1. Mo₂S₃Se in P3m1, +3% uniaxial strain along [1-100], other dimensions held: PBE+D3(BJ) wavenumber of the lowest-lying optical phonon at the Brillouin zone centre (negative if imaginary) 30.88 1/cm
2. germanium monosulfide (GeS), isolated sheet: DFT (PBEsol) unit cell dimension a 3.735 Å, average distance from each atom to its closest neighbor 2.375 Å, height difference Δz between the highest and lowest atoms 2.421 Å, shortest bond length from S to its first coordination sphere 2.375 Å, maximum distance from S to its first-shell neighbors 2.504 Å
3. Zr₃GeO₈ in Pmmm, on the lattice of Sn3GeO8: mBJ calculated min. direct gap 3.101 eV
4. NiAs-type AlP in P63/mmc, +1% biaxial strain in the (0001) plane, other dimensions held: DFT (PBEsol) average DOS within approximately ±0.2 eV of the Fermi level 0.160 states/eV per atom, Fermi-surface average of v_F 6.081 10⁵ m/s, strain energy 2.574 meV/atom, mean in-plane stress σ_∥ (positive = tensile) 2.461 GPa
5. Ga₂Al₂N₃Sb in Pm: PET-OMAD-S (machine-learned potential) bulk modulus B 74 GPa
6. GaCoO₃ in Pm3̄m: r2SCAN meta-GGA net spin moment 0.3 Bohr magnetons per atom
7. CrMoN2 in P4/mmm: DFT (PBEsol) bulk modulus B 311 GPa
8. zirconium(IV) sulfide (ZrS₂) in P2₁/c: DFT-LDA formation energy per atom -1.8 eV/atom; vs experiment: ZrS2 (α, P-3m1): formation enthalpy -577.39 kJ/mol (298 K)
9. β-Sn3N4 in P63/m: DFT (PBEsol) shear modulus (VRH average) 32.12 GPa, E_Hill 88.07 GPa, C11 142.9 GPa, C12 106.3 GPa, C13 69.94 GPa, C33 256.6 GPa; vs experiment: Sn3N4 (γ, spinel, Fd-3m): shear modulus 64 GPa (nanoindentation)
10. HfTa₃O₈ in R3̄: DFT (PBE) average DOS within approximately ±0.4 eV of the Fermi level 0.654 states/eV per atom
11. AsPTe₃ in C2/m: r²SCAN+rVV10 calculated band gap 0.3 eV
12. LaPbAlNbO₆ in P4/nmm: DFT (PBE) volume 12 A^3/atom